Simulation summary

rhombohedral GaAlP2 (space group R-3m), biaxially strained by +2% in the (0001) plane / SOGGA / lowest optical phonon at the zone centre (negative if imaginary): 55.05 cm⁻¹
orthorhombic Ta2WCN2 (space group Amm2) / GGA-PBEsol / longitudinal speed of sound in a polycrystal: 6.889 km/s / transverse speed of sound in a polycrystal: 4.155 km/s / elastic Debye temperature: 624.1 K
monoclinic Sc2InBN4 (space group Pm) / GGA-PBEsol / formation energy: -0.88 eV per atom
Be2CuScTe4 (space group I-42m) / SCAN (remark: doubtful: it includes the strain energy of another functional's geometry) / formation energy: -0.53 eV per atom
orthorhombic Sn3SiGe4 (space group Pmm2), external pressure of 3 GPa / r²SCAN (remark: without LO-TO splitting) / highest zone-center phonon: 371 cm⁻¹
trigonal CsRb3K2As2 (space group P3m1), external pressure of 3 GPa / HISS / calculated band gap: 0.99 eV
cubic VRuFe4 (space group F-43m) / GGA-PBEsol (remark: doubtful) / volume: 11.3 Å³ per atom
triclinic LuZn2SbSO5 (space group P1) / MACE-MPA-0+D3(BJ) (machine-learned potential) (remark: without LO-TO splitting) / highest zone-center phonon: 648 cm⁻¹
monoclinic In4AlAs3Sb2 (space group Cm) / PET-OMat-S (machine-learned potential) / formation energy: -0.20 eV per atom
trigonal ZrTiSnS6 (space group P3m1), +2% uniaxial deformation along [11-20], cell otherwise fixed / rVV10 / energy relative to the unstrained cell: 3.405 meV/atom / uniaxial stress, positive in tension: 2.406 GPa
orthorhombic RuRhPtAl3 (space group Amm2), biaxially strained by -3% in the (001) plane / HSE / density of states within about 0.2 eV of the Fermi level: 0.153 states/eV per atom / energy relative to the unstrained cell: 33.40 meV/atom / mean in-plane stress, positive in tension: -13.87 GPa
trigonal RbLiGeF6 (space group P312) / AM05 (remark: doubtful) / hole mass (harmonic mean over directions): 8.360 m_e